Calculated properties

Within DFT-PBEsol, Ta_Al substitution at the Σ3 (112)[11̄0] STGB in CsCl-type NiAl (boundary loaded with 1.24 solute atoms per nm²) (remark: not checked against measurements) is found to have a most-stable-site segregation energy, bulk NiAl same-site reference, negative when bound of -0.06 eV.